First-principles data

Cd1 Ge1 Na2 O4 [I-4, tetragonal] by r²SCAN → density 4.22 g/cm³, energy above competing phases 17 meV/atom, cohesive energy 4.07 eV/atom
Cl3 S1 Ta1 [P-1, triclinic], compare: mixture by LDA against the same mixture → energy in LDA above the mixture of its competing phases 39 meV per atom